MgAs₄O₈ (P1̄, no. 2) was studied in OFR2, where its mean electron effective mass equals 0.92 electron masses.

Within HSE06 hybrid DFT, GaTlK₂Se₆ (Cm, no. 8) is found to have a mean electron effective mass of 0.33 electron masses.

Within r2SCAN meta-GGA, Na₂FrAsTe₄ (I4̄2m, no. 121) is found to have a mean electron effective mass of 0.61 electron masses.

Pt₃Ti₃Ge₂Si (P3m1, no. 156) was studied in DFT (PBEsol), where its mean electron effective mass equals 0.54 electron masses.

CuAuNa₂Se₂ (C2/m, no. 12) was studied in r2SCAN+D3(BJ)-ATM, where its mean electron effective mass equals 0.31 electron masses.

Cd₂InTlF₄Cl₂ (I4mm, no. 107) was studied in rVV10, where its mean electron effective mass equals 0.58 electron masses.

ZnPb5Se6 (C2/m) was studied in DFT (PBEsol) (remark: doubtful), where its mean electron effective mass equals 0.16 electron masses.

Nb3VFe4Sb4 (P-43m) was studied in DFT (PBEsol), where its mean electron effective mass equals 0.40 electron masses.

Within mTASK, LiYOS (P4/nmm) is found to have a mean electron effective mass of 0.49 electron masses.

InAuAt₄ (I4̄, no. 82) was studied in DFT (PBEsol), where its mean electron effective mass equals 0.11 electron masses.

Mg3HgS2Se2 (Pmm2) was studied in mBEEF, where its mean electron effective mass equals 0.27 electron masses.

BiAlCsH (P3m1, no. 156) was studied in r2SCAN+D3(BJ)-ATM, where its mean electron effective mass equals 0.08 electron masses.

SrHN (I4mm, no. 107) was studied in r2SCAN+D3(BJ), where its mean electron effective mass equals 0.32 electron masses.

SnRhTiLi (F4̄3m, no. 216) was studied in DFT (PBEsol), where its mean electron effective mass equals 0.90 electron masses.

Within r2SCAN meta-GGA, LiSbTe2 (R-3m) is found to have a mean electron effective mass of 0.18 electron masses.

Within DFT (PBEsol), Sn₃Rh₃Zr₃Li₂Na (Imm2, no. 44) (remark: doubtful) is found to have a mean electron effective mass of 2.35 electron masses.

Within DFT (PBEsol), ZrRb₂ClI₂Br₃ (Fmm2, no. 42) (remark: doubtful) is found to have a mean electron effective mass of 1.21 electron masses.

Bi₂GaScS₆ (Pm, no. 6) was studied in DFT (PBEsol), where its mean electron effective mass equals 0.44 electron masses.

AlCuBeSe₃ (Cm, no. 8) was studied in MVS (remark: doubtful), where its mean electron effective mass equals 0.43 electron masses.

InSbO₃ (R3m, no. 160) was studied in DFT-LDA, where its mean electron effective mass equals 0.44 electron masses.

MgCs₂I₄ (I4/mmm, no. 139) was studied in DFT-LDA, where its mean electron effective mass equals 0.40 electron masses.

Within DFT (PBEsol), Li₂Ca₂SbBi (P6̄m2, no. 187) is found to have a mean electron effective mass of 0.39 electron masses.

Au₅AgFr₂S₄ (P1̄, no. 2) was studied in BEEF-vdW, where its mean electron effective mass equals 0.45 electron masses.

BiMgBaBr (R3̄m, no. 166) was studied in HSE06 hybrid DFT, where its mean electron effective mass equals 0.20 electron masses.

WAlGaO₆ (P3̄1c, no. 163) was studied in r2SCAN meta-GGA, where its mean electron effective mass equals 1.15 electron masses.

Be₃MgO₄ (P6₃mc, no. 186) was studied in DFT (PBEsol), where its mean electron effective mass equals 0.49 electron masses.

Mg₅O₂Te₃ (I4̄m2, no. 119) was studied in r2SCAN meta-GGA, where its mean electron effective mass equals 0.24 electron masses.

Cs2PbZn2Te4 (C2/m) was studied in BLYP (remark: doubtful), where its mean electron effective mass equals 0.34 electron masses.

Bi₂Ca₂Sr (P3̄m1, no. 164) was studied in DFT (PBEsol), where its mean electron effective mass equals 0.11 electron masses.

Within WC, ScNaSeTe (R3m, no. 160) is found to have a mean electron effective mass of 0.60 electron masses.

Ag₂SrTe₂ (P3̄m1, no. 164) was studied in r2SCAN meta-GGA, where its mean electron effective mass equals 0.14 electron masses.

In₂SiGeO₆ (P31m, no. 157) was studied in DFT (PBEsol), where its mean electron effective mass equals 0.27 electron masses.